the reactant complex of the gas-phase ligand exchange PtH2(CH3)Cp + BH3 → PtH3Cp + BH2CH3, singlet / PW6B95-D3(BJ)//ωB97X-D3(BJ) (remark: not checked against measurements) / ΔH(298 K) relative to separated reactants: -43.5 kJ mol⁻¹
4H-SiC (P6$_3$mc, No. 186), B$_\text{Si}$–O$_\text{C}$ pair, 4H polytype, charge +1, Cs symmetry, atom: the defect's O, with 3 Si as neighbours / r²SCAN / largest eigenvalue of the on-site force-constant matrix (all other atoms held fixed): 15.2 eV/Å² / intermediate principal value of the onsite force-constant tensor Φ$_{ii}$ (all other atoms clamped): 14.5 eV/Å² / on-site IFC (softest axis, other atoms fixed): 9.34 eV/Å²
the gas-phase dissociative ionization e⁻ + Sc(iPr)Cl2 → ScCl2⁺ + iPr + 2 e⁻ / PBE0-D3(BJ)//ωB97X-D3(BJ) (remark: not checked against measurements) / minimum energy thermochemically required for the reaction at 0 K: 9.71 eV
amorphous In$_3$GaZn$_2$O$_8$ with an amorphous HfO$_2$ overlayer, O atom (bonded to 1 Ga at 1.94 Å, 2 In at 2.20 to 2.24 Å and 1 Hf at 2.37 Å; 4.3 Å from the defect's centre; 1.1 Å into the amorphous In3GaZn2O8 from the interface) at an O vacancy (charge +2; 0.5 Å into the amorphous In3GaZn2O8 from the interface) in a stack / r2SCAN ΔSCF on HSE06 geometries (remark: atoms' shifts narrowly missed their lab check; one small model of the interface; includes a wider rearrangement of the stack) / O 1s core-level shift relative to the same atom in the defect-free structure: 0.67 eV
Si nitride Si-N bond cleavage by H$_2$F$_3$⁻ (Si(OH)F$_2$-NHSiH$_3$ cluster, aqueous phase), 1 M etchant, 3 more waters treated explicitly, associative channel / r2SCAN-D4/SMD//B3LYP-D4 (remark: this method missed its lab check) / G(reactant complex) − G(separated reactants) at 25 °C: 3.7 kJ mol⁻¹ / G(TS1) − G(separated reactants) for Si–F formation at 25 °C: 17.7 kJ mol⁻¹ / G$_{rel}$ of the 1st intermediate (adduct, T = 25 °C, referenced to separated reactants): -9.9 kJ mol⁻¹ / free energy at 25 °C of the second activated complex (2 hydrogen transfers) relative to the sum of the individual reactant free energies: -3.3 kJ mol⁻¹ / ΔG(IM2) relative to isolated reactants (adduct, T = 25 °C): -24.5 kJ mol⁻¹ / G(product complex) − G(separated reactants) at 25 °C: -61.6 kJ mol⁻¹
SiH$_3$CH$_3$(ads) → SiH$_2$CH$_3$(ads) + H(ads) on TiSi$_2$(111) (C54 phase, Si termination, I precoverage 5.9 nm⁻²), 1.36 nm² of surface per periodic cell / rev-vdW-DF2 (remark: this method missed its lab check on clean surfaces' barriers; the layer has a lower arrangement that the search missed; the layer rearranges into a higher form than its reference, and a lower one may exist; it binds differently on the clean surface; the clean surface's value is doubtful) / transition-state energy relative to that on the clean surface, both referenced to the gas phase: 0.82 eV
elementary step CH3CNC(CH2)CH2* → CH3CNC(CH)CH2* + H* on the Al/Cu-terminated θ-CuAl2(101) surface / rev-vdW-DF2 (remark: this method missed its lab check; the surface itself rearranges) / forward activation barrier from the adsorbed reactant: 1.47 eV
HCO on Cl/Ir(111) at an Cl precoverage of 7.8 atoms/nm², 1.03 nm² of surface per periodic cell / RPBE//rev-vdW-DF2 (remark: the same calculation in rev-vdW-DF2 missed its lab check on clean surfaces; the layer rearranges into a higher form than its reference, and a lower one may exist; the search may have missed a lower arrangement of the layer) / formation energy E$_f$ with respect to gaseous CH$_4$, H$_2$O and H$_2$: 2.68 eV / change in E$_{ads}$ with respect to the pristine surface (positive = less strongly bound): 0.89 eV
HfZrO$_4$ (Pc, No. 7), C$_\text{O}$–C$_\text{O}$ pair, polar orthorhombic phase, Hf and Zr in alternate (001) planes, charge -1, spin 1/2, on the O site with 2 Hf and 2 Zr at a mean 2.19 Å and the O site with 2 Hf and 2 Zr at a mean 2.19 Å, about C1 symmetry, nucleus: Hf with 6 O at 2.05 to 2.26 Å and 1 C at 2.33 Å, 3.57 Å from the atom with the most spin / PBEsol on HSE06 geometries (remark: hardly checked against measurements for such a metal; this charge is never the stable one; the orbital term is left out, and may be large; the isotropic part lacks core polarization) / isotropic component of the ¹⁷⁷Hf hyperfine tensor: 66.7 MHz / dipolar ¹⁷⁷Hf hyperfine coupling constant T (A∥ = a$_{iso}$ + 2T): 4.01 MHz
CH$_3$C* → CH$_3$* + C* on a mixed Mo/Si-terminated (110) surface of tetragonal-phase MoSi$_2$ / r2SCAN+rVV10//rev-vdW-DF2 (remark: the same calculation in rev-vdW-DF2 missed its lab check) / forward activation barrier from the adsorbed reactant: 1.91 eV
baddeleyite (ZrO$_2$), Si$_\text{Zr}$–H$_\text{i}$ pair, charge 0, spin 1/2, about C1 symmetry, nucleus: H with 1 O at 1.00 Å, part of the defect, 1.93 Å from the atom with the most spin / PBEsol on HSE06 geometries (remark: this charge is never the stable one) / isotropic ¹H HFCC a$_{iso}$: 16.2 MHz / ¹H dipolar hyperfine coupling T (A∥ = a$_{iso}$ + 2T): 32.0 MHz / Voronoi atomic spin population ρ: 0.214 electrons
amorphous In-Ga-Zn oxide (In:Ga:Zn = 3:1:1), O atom (bonded to 1 In, 1 Ga and 1 Zn; 3.21 Å from the defect) at interstitial H (charge -1; as a hydroxyl; nearest metals In at 2.3 Å, Zn at 2.3 Å, Zn at 2.6 Å, In at 2.7 Å and In at 2.8 Å) / LAK on r2SCAN geometries (remark: such values missed their lab check; a learned potential made the glass; it may ionize in a larger cell; metals trap two of the electrons, and in HSE06 such forms are almost never as stable as charge +1) / electric quadrupole coupling constant C_Q of the O-17 nucleus: 4.68 MHz